{"compound": "Nb₅N₆", "space_group": "#193", "method": "rev-vdW-DF2", "remark": "not checked against measurements", "harmonic enthalpy of formation at 298 K (from solid Nb and N2 gas at 1 bar) [eV/atom]": -1.258}
{"compound": "Na", "space_group": "Im-3m", "system": "r2SCAN structure", "method": "HSE06 + Boltzmann transport with a constant mean free path", "remark": "the same calculation in r2SCAN missed its lab check", "apparent carrier density from the size of the mean Hall coefficient at 295 K [×10²² cm⁻³]": 2.66, "Hall mobility at 295 K per nm of mean free path [cm²/(V s)]": 1.65}
{"compound": "proton bound to O at the 180° domain wall on (100) in tetragonal BaTiO3", "system": "epitaxially strained to SrTiO₃ (a and b fixed), charge state q = +1, defect at fractional coordinates (0.5, 0, 0.5) of the non-polar parent cell, one defect per 65 Å² of wall, planar wall motion", "method": "HSE06 on r²SCAN+rVV10 geometries", "remark": "not checked against measurements; the path didn't fully converge; uncorrected for its images' field, which can attract the wall; may not be converged with the cell's length", "barrier for the wall to step through the defect (easier direction) [eV]": 0.409, "barrier for the wall to step through the defect (harder direction) [eV]": 0.409, "highest overall climb for the wall to pass the defect (easier direction) [eV]": 0.424, "highest overall climb for the wall to pass the defect (harder direction) [eV]": 0.424}
{"compound": "amorphous In-Ga mixed oxide with a molar In-to-Ga ratio of 1:1", "system": "O atom (neighbours Ga at 1.86 Å (which has 5 O), In at 2.05 Å (5 O), In at 2.24 Å (6 O)), non-defective cell, melt-quench realization 3, spectrum broadened by 1 eV, photon energies calibrated using the experimental ZnO peak", "method": "r²SCAN with a full core hole", "remark": "such values missed their lab check; a learned potential made the glass", "onset of the O K-edge absorption (where the cross-section reaches 0.25 Mb) [eV]": 531.29, "centroid of the O K-edge absorption (over 528 to 548 eV) [eV]": 538.86, "peak energy of the O K-edge absorption (1st of 4 peaks) [eV]": 532.4, "peak energy of the O K-edge absorption (2nd of 4 peaks) [eV]": 534.2, "peak energy of the O K-edge absorption (3rd of 4 peaks) [eV]": 539.9, "peak energy of the O K-edge absorption (4th of 4 peaks) [eV]": 546.5}